Simulation summary

With r2SCAN, we obtain for a Sb-for-N substitution in beta-Si3N4 in P63/m, #176 (lowest-energy configuration for each charge state) (remark: not checked against measurements) an algebraically smallest eigenvalue of Pij, the elastic dipole tensor, in the +2 charge state with EF at the valence-band edge (positive if the crystal expands) of 7.1 eV, a P2 (principal elastic dipole components ordered P1 ≤ P2 ≤ P3, positive = expansive), q = +2, EF = E_VBM of 44.0 eV and a largest elastic dipole eigenvalue at charge +2, Fermi energy at the valence-band maximum (positive if the lattice expands) of 44.0 eV.

Calculations on Zn on Al's site in alpha-Al2O3 in R-3c (in its lowest form at each charge) with HSEsol (remark: the supercell may bias an open shell's anisotropy; not checked against measurements) yield an algebraically smallest eigenvalue of Pij, the elastic dipole tensor, in the +1 charge state with EF at the valence-band edge (positive if the crystal expands) of 4.0 eV, a P2 (principal elastic dipole components ordered P1 ≤ P2 ≤ P3, positive = expansive), q = +1, EF = E_VBM of 4.0 eV and a largest elastic dipole eigenvalue at charge +1, Fermi energy at the valence-band maximum (positive if the lattice expands) of 11.5 eV.

With DD-r2SCAN, we obtain for a Ta-for-Ga substitution in monoclinic Ga2O3 (lowest-energy configuration for each charge state) (remark: the supercell may bias an open shell's anisotropy; not checked against measurements) an algebraically smallest eigenvalue of Pij, the elastic dipole tensor, in the +1 charge state with EF at the valence-band edge (positive if the crystal expands) of 6.1 eV, a P2 (principal elastic dipole components ordered P1 ≤ P2 ≤ P3, positive = expansive), q = +1, EF = E_VBM of 7.6 eV and a largest elastic dipole eigenvalue at charge +1, Fermi energy at the valence-band maximum (positive if the lattice expands) of 11.6 eV.

Calculations on H in an interstitial position next to H in an interstitial position in 4H-SiC (lowest-energy configuration for each charge state) with DD-r2SCAN (remark: the pair may not be bound; not checked against measurements) yield an algebraically smallest eigenvalue of Pij, the elastic dipole tensor, in the -2 charge state with EF at the valence-band edge (positive if the crystal expands) of 3.7 eV, a P2 (principal elastic dipole components ordered P1 ≤ P2 ≤ P3, positive = expansive), q = -2, EF = E_VBM of 4.7 eV and a largest elastic dipole eigenvalue at charge -2, Fermi energy at the valence-band maximum (positive if the lattice expands) of 16.2 eV.

With r2SCAN, we obtain for Al on Ga's site next to F on N's site in wurtzite GaN in P63mc (in its lowest form at each charge) (remark: not checked against measurements) an algebraically smallest eigenvalue of Pij, the elastic dipole tensor, in the +2 charge state with EF at the valence-band edge (positive if the crystal expands) of 2.5 eV, a P2 (principal elastic dipole components ordered P1 ≤ P2 ≤ P3, positive = expansive), q = +2, EF = E_VBM of 9.0 eV and a largest elastic dipole eigenvalue at charge +2, Fermi energy at the valence-band maximum (positive if the lattice expands) of 9.4 eV.

With PBEsol, we obtain for W in an interstitial position in HfZrO4 in Pc, #7 (ordered alloy, at the energy minimum of the migration path) (remark: a rival form or path lies close; not checked against measurements) an algebraically smallest eigenvalue of Pij, the elastic dipole tensor, in the +2 charge state with EF at the valence-band edge (positive if the crystal expands) of 14.2 eV, a P2 (principal elastic dipole components ordered P1 ≤ P2 ≤ P3, positive = expansive), q = +2, EF = E_VBM of 23.1 eV and a largest elastic dipole eigenvalue at charge +2, Fermi energy at the valence-band maximum (positive if the lattice expands) of 27.6 eV.

Calculations on interstitial H in hexagonal La2O3 in P-3m1 (in the lowest form on its migration path) with r2SCAN (remark: not checked against measurements) yield an algebraically smallest eigenvalue of Pij, the elastic dipole tensor, in the -1 charge state with EF at the valence-band edge (positive if the crystal expands) of 0.0 eV, a P2 (principal elastic dipole components ordered P1 ≤ P2 ≤ P3, positive = expansive), q = -1, EF = E_VBM of 5.4 eV and a largest elastic dipole eigenvalue at charge -1, Fermi energy at the valence-band maximum (positive if the lattice expands) of 5.4 eV.

Calculations on C on O's site next to F on O's site in monoclinic ZrO2 in P21/c (in its lowest form at each charge) with r2SCAN (remark: not checked against measurements) yield an algebraically smallest eigenvalue of Pij, the elastic dipole tensor, in the -1 charge state with EF at the valence-band edge (positive if the crystal expands) of 5.7 eV, a P2 (principal elastic dipole components ordered P1 ≤ P2 ≤ P3, positive = expansive), q = -1, EF = E_VBM of 6.9 eV and a largest elastic dipole eigenvalue at charge -1, Fermi energy at the valence-band maximum (positive if the lattice expands) of 13.2 eV.